Task: estimate the DFT-PBEsol result for Hf$_{3}$C$_{2}$F (No. 164).
Answer: B$_{0}$ 154 GPa

Task: estimate the r²SCAN+D3(BJ) result for TiSe$_{2}$ (titanium diselenide) (No. 186) (biaxially strained by +0.8% in the (0001) plane).
Answer: a-axis lattice constant 3.560 Å, c-axis length 12.27 Å, crystal density 5.073 g/cm3, average nearest-neighbor distance 2.551 Å, smallest first-neighbour distance of selenium 2.549 Å and largest Se–ligand distance in the first coordination shell 2.555 Å
Experiment gives unstrained TiSe2 (hexagonal, P-3m1) a density of 5.26 g/cm³.

Q: What does DFT-PBEsol give for PtAg2Cu (Cmmm)?
A: The Poisson's ratio (Hill) is 0.363, the longitudinal wave velocity of the polycrystalline aggregate is 4.207 km s⁻¹, the polycrystalline transverse sound velocity is 1.949 km s⁻¹ and the θ$_{D}$ from elastic constants is 265.1 K.

Q: What does SevenNet-0 (machine-learned potential) give for Zr$_{2}$CdC (No. 194) (remark: without LO-TO splitting)?
A: The highest Γ-point phonon frequency is 483 1/cm.

Q: What does DFT-PBEsol give for WPd$_{4}$ (No. 87)?
A: The cell volume per atom is 14.5 Å^3/atom.

Q: What does HSE03 give for Sn2GeSi (P3m1)?
A: The electronic DOS in a window of about ±0.2 eV centered on the Fermi energy is 0.119 states/eV per atom.

Task: estimate the DFT (r2SCAN) result for Li$_{5}$AuO$_{4}$ (No. 12) (remark: without LO-TO splitting).
Answer: highest Γ-point phonon frequency 643 1/cm

Task: estimate the DFT (r2SCAN) result for CaSnSb2O8 (Cmmm).
Answer: cell volume per atom 12.4 Å^3/atom

Q: What does DFT-PBEsol give for Rb$_{2}$ScO$_{6}$Cl (No. 225)?
A: The calculated direct band gap is 0.220 eV.

Task: estimate the DFT (r2SCAN) result for BaMgC$_{2}$N$_{4}$ (No. 10).
Answer: calculated E$_{gap}$ 2.96 eV

Q: What does HSEsol give for Pt5SiAs (P4/mmm)?
A: The calculated E$_{gap}$ is 0.00 eV.

Q: What does hybrid DFT (HSE06) give for ordered Ga$_{0.25}$Al$_{0.75}$As$_{0.5}$Sb$_{0.5}$ (No. 115) (remark: doubtful: it includes the strain energy of another functional's geometry)?
A: The ΔH$_{f}$ is -0.41 eV per atom.